First-principles data

Compound, Case, Method, Remark, Result
"silanol-terminated SiO2(101) in the α-cristobalite structure, αOH = 4.9 OH/nm² (single silanols only)", "reaction O-Hf(NEtMe)3* + H2O2 → O-Hf(NEtMe)2(OOH)* + HNEtMe (co-reactant's ligand exchange; following O-H* + Hf(NEtMe)4 → O-Hf(NEtMe)3* + HNEtMe; the grafted Hf is bonded to one O and one OH of the surface), 1.63 nm² cell", rev-vdW-DF2//r2SCAN+rVV10, r2SCAN+rVV10 missed its lab check on barriers; a barrierless path may exist, "activation barrier (from the adsorbed state) 0.16 eV; transition-state energy (relative to the separated reactants) -0.59 eV; reverse barrier (from the adsorbed products) 0.60 eV; overall barrier (largest rise from any state to a later one, desorption included) 0.62 eV"
otherwise H-covered Ge(110), "reaction Si2H5* → SiH* + SiH4(g) (elimination from an adsorbed fragment; the group's SiH3 leaves with one of its own H atoms) at two bonded surface atoms (Ge-Si2H5 and Ge-H), 1.36 nm² cell", r2SCAN+rVV10, not checked against measurements, "activation barrier 1.78 eV; reverse barrier (from the adsorbed products) 0.01 eV; overall barrier (largest rise from any state to a later one, desorption included) 1.99 eV"
bare TiN(100) slab, "reaction BuNH2 → C4H10N* + H* (by C-H scission, with the H going to the surface's N; BuNH2 = butylamine), 1.16 nm² cell", RPBE//r2SCAN+rVV10, r2SCAN+rVV10 missed its lab check on barriers, activation barrier (from the adsorbed state) 1.61 eV; transition-state energy (relative to the separated reactants) 1.57 eV
bare Cu(111) slab, "reaction Hf(MeCp)2Me(OMe) → Hf(MeCp)2(OMe)* + Me* (Hf(MeCp)2Me(OMe) = methoxo(methyl)bis(methylcyclopentadienyl)hafnium), 1.48 nm² cell", optB88-vdW//r2SCAN+rVV10, "r2SCAN+rVV10 missed its lab check on barriers; from a constrained structure, not a true saddle", activation barrier (from the adsorbed state) 0.67 eV; transition-state energy (relative to the separated reactants) -0.40 eV
Si(111) with one H bonded to every outermost Si atom, "etch step (*Si)2Si(OH)2 + H2O(g) + NH3(g) → (*Si)Si(OH)3 + *SiH + NH3(g) (H2O breaking the Si-Si back bond, with NH3 as the proton's relay; once the site has reacted with 1 H2O), 1.15 nm² cell", HSE06-D3(BJ)//r2SCAN+rVV10, r2SCAN+rVV10 missed its lab check on barriers; a higher saddle may lie on the way, activation barrier (from the adsorbed state) 1.24 eV; transition-state energy (relative to the separated reactants) 0.26 eV; reverse barrier (from the adsorbed products) 1.47 eV
(3 NH2 + 1 NH3) per 4 top Al atoms on AlN(0001), "reaction Hacac → C5H7O2* + H* (Hacac = acetylacetone (enol)), 1.00 nm² cell", rev-vdW-DF2//r2SCAN+rVV10, "r2SCAN+rVV10 missed its lab check on barriers; from a constrained structure, not a true saddle; the polar slab has an unscreened field", activation barrier (from the adsorbed state) 0.61 eV; transition-state energy (relative to the separated reactants) 0.08 eV
β-phase Si3N4(0001) with surface group densities of 6.0 nm⁻² (NH2) and 6.0 nm⁻² (NH), "reaction N-H* + Hf(MeCp)2Me(OMe) → N-Hf(MeCp)2(OMe)* + CH4 (first ligand exchange), 1.50 nm² cell", RPBE//r2SCAN+rVV10, r2SCAN+rVV10 missed its lab check on barriers, "activation barrier (from the adsorbed state) 2.35 eV; transition-state energy (relative to the separated reactants) 2.74 eV; reverse barrier (from the adsorbed products) 2.31 eV; overall barrier (largest rise from any state to a later one, desorption included) 2.74 eV"
clean GaAs(001) with the β2(2×4) reconstruction, "reaction 2 P (top layer) → P2(g) + a dimer vacancy (desorption of a group V dimer) at the two atoms of one dimer (bare P and bare P), the dimer is a top one, 2.55 nm² cell", r2SCAN+rVV10, not checked against measurements; a lower path may exist; no saddle was found, activation barrier 3.21 eV
a-HfO2 slab with 6.7 surface OH per nm², "reaction C3H9OSi* + H* → C3H10OSi at a full inhibitor layer of (dimethylamino)trimethylsilane (bound by SiMe3(NMe2) + H* → SiC3H9* + C2H7N; 2.5 per nm²), 1.19 nm² cell", ωB97M-V//r2SCAN+rVV10, r2SCAN+rVV10 missed its lab check on layers' densities and losses; one patch of a glass that a learned potential made, activation barrier 0.88 eV; reaction energy (to the adsorbed products) 0.82 eV; reaction energy (to the separated products) 2.36 eV; desorption energy of the gaseous product 1.54 eV
"Cu2O(100) with a bridging OH density of 5.6 nm⁻², as a model of the native oxide on Cu", "reaction Hf(MeCp)2Me(OMe) → Hf(MeCp)2(OMe)* + Me* (Hf(MeCp)2Me(OMe) = methoxo(methyl)bis(methylcyclopentadienyl)hafnium), 1.43 nm² cell", HSE06-D3(BJ)//r2SCAN+rVV10, r2SCAN+rVV10 missed its lab check on barriers, activation barrier (from the adsorbed state) 1.12 eV; transition-state energy (relative to the separated reactants) -0.21 eV
"hydroxylated (111) surface of bixbyite-type In2O3, bearing 3.4 bridging OH groups per square nanometre", "reaction O-H* + O-Sn(NMe2)3* → (O)2Sn(NMe2)2* + HNMe2 (later ligand exchange; following O-H* + Sn(NMe2)4 → O-Sn(NMe2)3* + HNMe2; the grafted Sn is bonded to one O of the surface), 1.78 nm² cell", rev-vdW-DF2//r2SCAN+rVV10, r2SCAN+rVV10 missed its lab check on barriers; a higher saddle may lie on the way; the saddle covers only a later part of the step, activation barrier 0.81 eV; reverse barrier (from the adsorbed products) -0.01 eV
Ru(0001) + (2×2)-O_hcp at θ = 1/4, "reaction Hf(NMe2)4 → C8H23HfN4* + H* (by C-H scission, on the surface's metal atoms; Hf(NMe2)4 = tetrakis(dimethylamido)hafnium), 1.01 nm² cell", optB88-vdW//r2SCAN+rVV10, r2SCAN+rVV10 missed its lab check on barriers; crowded by its periodic images, activation barrier (from the adsorbed state) 0.80 eV; transition-state energy (relative to the separated reactants) -2.07 eV